Computed values

[DFT-PBEsol] MnP-type NiSi (001) surface in Pnma, 13.8 Å thick film: vacuum work function = 4.5 eV; vs measured: NiSi (Pnma): work function 4.84 eV
[DFT-PBE] wurtzite CdS in P63mc, (10-10) surface, 10.9 Å film: theoretical energy band gap = 1.5 eV; vs measured: bulk CdS (greenockite, P63mc): band gap 2.4 eV
[DFT-PBE] hcp Pb (0001) surface in P63/mmc, 8.9 Å thick film (remark: doubtful): near-Fermi-level density of states (DOS, window half-width ≈ 0.2 eV) = 0.974 states/eV per atom
[DFT-PBEsol] Hf4CN3 in R-3m, neutral N vacancy (V_N) (site 1 of 2), 32-atom host supercell: near-Fermi-level density of states (DOS, window half-width ≈ 0.4 eV) = 0.251 states/eV per atom
[DFT (r2SCAN)] Hf3Zr3SiC2N3 in Cm, (010) surface, 10.0 Å film (remark: doubtful: it includes the strain energy of another functional's geometry): surface formation energy = 3.1 J/m²
[MEAM (force field)] Fe2CoNi in Pmma (remark: doubtful: it relaxed to a cell whose proportions differ from the given one's by over 8%): wavenumber of the lowest-lying optical phonon at the Brillouin zone centre (negative if imaginary) = 132.1 cm^-1
[RPBE] PtAu2Ga3 in C2: theoretical energy band gap = 0.0 eV
[DFT-PBE] ordered Cd0.2Zn0.8S in I-4m2: me* = 0.16 m₀
[DFT-PBE] Al8C3SiGe2 in Cm: near-Fermi-level density of states (DOS, window half-width ≈ 0.4 eV) = 0.188 states/eV per atom
[DFT-PBEsol] V3CrO8 in Cmmm, Sc substituting for vanadium (Sc_V) (site 2 of 2), 1/6 substitution: near-Fermi-level density of states (DOS, window half-width ≈ 0.4 eV) = 0.341 states/eV per atom, DOS spin polarization near EF = 64.01 %, cell spin magnetic moment = 7.989 Bohr magnetons, maximum site-projected spin moment = 1.865 Bohr magnetons
[PET-OMat-S (machine-learned potential)] BaMg2Al2 in Cm, Si substituting for Al (Si_Al) (next to 3 Al and 3 Mg), 1/12 substitution: ΔE_sub = -0.4 eV
[DFT-PBEsol] LuOs2 in P63/mmc, Ta substituting for Lu, 8.33% Ta: cell parameter a = 5.205 Å, unit-cell parameter c = 8.647 Å, average of the 16 shortest interatomic distances from the doping site = 3.072 Å, volume change per atom = -0.711 %
[DFT-PBE] ZnSnO3 in C2/m: wavenumber of the lowest-lying optical phonon at the Brillouin zone centre (negative if imaginary) = 71.73 cm^-1
[DFT (LDA)] ZrO2 in P42/nmc, neutral Zr vacancy, 24-atom cell: theoretical maximum gap around the Fermi energy = 3.249 eV, theoretical occupied-unoccupied gap = 0.029 eV; vs measured: undoped ZrO2 (tetragonal, P42/nmc): band gap 5.8 eV
[DFT (r2SCAN)] ordered Ge0.5Si0.5O2 (110) surface in C2221, 14.9 Å thick film: conduction band minimum below the vacuum level = 3.7 eV
[PET-OMAD-S+D3(BJ) (machine-learned potential)] ordered Mg0.25Cd0.5Zn0.25S in Cm: bulk modulus B = 66 GPa
[PBE+D3] beta-Sn3N4 (0001) surface, 5.2 Å thick film (remark: doubtful: it includes the strain energy of another functional's geometry): surface formation energy = 1.7 J/m²
[DFT (LDA)] GeI2 in R-3m, atomically thin sheet, layer count 1: cleavage energy Ecl = 0.1 J/m²
[DFT (LDA)] alpha-Bi2Se3, atomically thin sheet, 3-layer: cleavage energy Ecl = 0.3 J/m²
[rev-vdW-DF2] PtPdTe4 in P21/c, neutral Pd on the Pt site (Pd_Pt), 24-atom host supercell: mean outward relaxation of the nearest neighbours around the defect = 0.010 Å, largest displacement magnitude among host-lattice atoms = 0.018 Å
[WC] TiMo5 in P2/m: near-Fermi-level density of states (DOS, window half-width ≈ 0.2 eV) = 0.622 states/eV per atom
[vdW-DF-cx] chalcopyrite ZnGeAs2 in I-42d, Si substituting for As (Si_As), (001)-oriented, in-plane biaxial strain of +3%, 1 of 16 sites doped (remark: doubtful: it includes the strain energy of another functional's geometry): ΔE_sub = 1.0 eV
[DFT-PBEsol] PbCdSnTe3 in P3m1: theoretical energy band gap = 0.0 eV
[DFT-PBE] NiZn, slab model of the (110) surface, thickness of about 8 Å, with substitution of the outermost Zn by Pt: net spin moment = 0.1 μB per atom
[DFT (r2SCAN)] Ca2Sc2CP2 in P-6m2: cell parameter a = 3.936 Å, unit-cell parameter c = 11.59 Å
[DFT-PBEsol] AuGa in Pnma, (001) surface, 12.7 Å film: vacuum work function = 4.4 eV
[DFT (LDA)] WMoS4 in Cm, sheet, 1 layer: cleavage energy Ecl = 0.3 J/m²
[GFN1-xTB (tight binding)] Zr2SnPtS8 in C2/m (remark: doubtful: it relaxed to a cell whose proportions differ from the given one's by over 8%): mh* (harmonic average over directions) = 0.962 m₀
[DFT (LDA)] Nb4CP3 in P3m1, neutral Nb vacancy (site 6 of 8), 48-atom cell, from the pure elements: ΔEf = 1.9 eV
[hybrid DFT (HSE06)] příbramite (CuSbSe2): theoretical lowest direct bandgap = 1.315 eV
[DFT-PBEsol] InGaP2 in P3m1, neutral P vacancy (next to 1 Ga and 3 In), 36-atom cell: mean outward relaxation of the nearest neighbours around the defect = -0.209 Å, largest displacement magnitude among host-lattice atoms = 0.430 Å
[r²SCAN+rVV10] ThFe2CSi (100) surface in Cmcm, 5.8 Å thick film: net spin moment = 0.6 μB per atom